formula; space group; system; theory; result
hexagonal Al5Co2; P6_3/mmc, no. 194; -; DFT-r2SCAN; phonon-limited resistivity at room temperature along the most conductive direction (r2SCAN, with any spin-orbit correction) 16.59 μΩ cm
tetragonal In3Ag3Mg8; P4/mmm, no. 123; spin-orbit: if heavy; DFT-r2SCAN; "phonon-limited resistivity at room temperature along the most conductive direction (r2SCAN, with any spin-orbit correction) 6.94 μΩ cm; r2SCAN electrical resistivity anisotropy ratio (max/min, including any SOC correction) 2.11; phonon contribution to the resistivity at 77 K from Ziman's formula with the r2SCAN functional and any spin-orbit coupling (SOC) correction 1.61 μΩ cm; (1/ρ)(dρ/dT) of the phonon-limited resistivity at room temperature in r2SCAN with any SOC correction 0.352 % per K; r2SCAN Drude scattering time τ of electrons at room temperature, including any SOC correction 11.1 fs; ħω_p (r2SCAN, incl. any SOC correction) 7.23 eV"
Ti5InGaC3; R3m; spin-orbit: if heavy; DFT-r2SCAN; "phonon-limited resistivity at room temperature along the most conductive direction (r2SCAN, with any spin-orbit correction) 11.81 μΩ cm; r2SCAN electrical resistivity anisotropy ratio (max/min, including any SOC correction) 10.33; phonon contribution to the resistivity at 77 K from Ziman's formula with the r2SCAN functional and any spin-orbit coupling (SOC) correction 1.68 μΩ cm; (1/ρ)(dρ/dT) of the phonon-limited resistivity at room temperature in r2SCAN with any SOC correction 0.430 % per K; r2SCAN Drude scattering time τ of electrons at room temperature, including any SOC correction 25.3 fs; ħω_p (r2SCAN, incl. any SOC correction) 3.38 eV"
tetragonal ScGeO; P4/nmm, no. 129; spin-orbit: if heavy; DFT-r2SCAN; "phonon-limited resistivity at room temperature along the most conductive direction (r2SCAN, with any spin-orbit correction) 8.38 μΩ cm; r2SCAN electrical resistivity anisotropy ratio (max/min, including any SOC correction) 74.10; phonon contribution to the resistivity at 77 K from Ziman's formula with the r2SCAN functional and any spin-orbit coupling (SOC) correction 1.90 μΩ cm; (1/ρ)(dρ/dT) of the phonon-limited resistivity at room temperature in r2SCAN with any SOC correction 0.365 % per K; r2SCAN Drude scattering time τ of electrons at room temperature, including any SOC correction 9.0 fs; ħω_p (r2SCAN, incl. any SOC correction) 6.60 eV"